Simulation summary

formula	symmetry	case	functional	remark	activation energy for vacancy-mediated diffusion at equilibrium, referenced to the most stable site [eV]
Hf	P6₃/mmc	Bi in solid solution	PBEsol on r²SCAN geometries	the same calculation in r2SCAN missed its lab check on differences between solutes	2.90